crystal; symmetry; functional; remark; result
HfCrCo4; F-43m; r2SCAN meta-GGA; -; D(E_F) 1.23 per eV per atom
Y6InAs2Te3; C2/m; r²SCAN+rVV10; -; Fermi-level DOS projected onto Te 5p orbitals (per eV per Te atom) 0.071
monoclinic Ni2Co(PO4)2; #4; r²SCAN+U; -; electron effective mass m_e* at 2° from a 29 m₀
NbV2Te6; C2/m; r²SCAN+rVV10; -; electronic density of states N(E_F) with SO coupling 0.45 per eV per atom
PdPtSn2; P21/m; r2SCAN meta-GGA; -; formation energy -0.44 eV/atom
monoclinic La4GaTe2Se; #10; r²SCAN+rVV10; -; "unscreened plasma frequency 2.83 eV; Fermi-surface rms average of v_F 4.46 ×10⁵ m/s; ρλ 29.2 ×10⁻¹⁶ Ω m²; lowest free-carrier plasma energy 2.69 eV; ω_p,max 2.98 eV; best-axis ρλ 28.0 ×10⁻¹⁶ Ω m²"
LaRhAsN; P4/nmm; r2SCAN meta-GGA; -; "EFG V_zz (La) -11.1 ×10²¹ V/m²; La quadrupolar asymmetry parameter η_Q 0.00; abs(C_Q) for La 55.5 MHz; highest La NQR frequency 11.9 MHz; EFG V_zz (Rh) -4.38 ×10²¹ V/m²; Rh quadrupolar asymmetry parameter η_Q 0.00"
orthorhombic Cs3NbSe4; #62; r²SCAN+rVV10; -; "Cs 5p orbital occupancy per atom 6.0; mean energy of the filled cesium 5p states measured from the valence band edge -7.67 eV; Nb 4d orbital occupancy per atom 3.9; Se 4p orbital occupancy per atom 4.8; mean energy of the filled selenium 4p states measured from the valence band edge -1.19 eV"
CaPtZn2; Cmcm; r2SCAN meta-GGA; metallic, and in good metals electrons carry most of the heat; "bulk-to-shear modulus ratio 2.55; v_l 3.31 km s⁻¹; transverse elastic wave velocity v_t 1.68 km s⁻¹; average acoustic velocity 1.88 km s⁻¹; θ_Debye 210 K; minimum lattice thermal conductivity 0.52 W/(m·K)"
rhombohedral La6RuIr2Au; #146; r2SCAN meta-GGA; -; formation energy -0.60 eV/atom
W3Mo; R-3m; r2SCAN meta-GGA; -; resistivity × MFP, worst axis 8.43 ×10⁻¹⁶ Ω m²
rhombohedral NaAcPo2; #166; r²SCAN+rVV10; -; "shortest Na–Po distance 3.35 angstrom; shortest Ac–Po distance 3.41 angstrom"
cubic Ca2As; #225; r²SCAN+rVV10; -; "λ at the reflectance dip 550 nm; dip reflectivity R_dip 18 %"
rhombohedral ScCr2VO6; #146; r²SCAN+U shifted to the HSE06 gap; -; "refractive index at 589 nm (E ⊥ c) 2.27; refractive index at 589 nm for light polarized along c 2.25"
orthorhombic Y3RhPt2Zn2Sn; #38; r2SCAN meta-GGA; -; D(E_F) 0.62 per eV per atom
orthorhombic MgAuZn; #63; r2SCAN meta-GGA; -; "average net Bader charge per Mg atom 1.60 e; average net Bader charge per Au atom -1.75 e; average net Bader charge per Zn atom 0.15 e"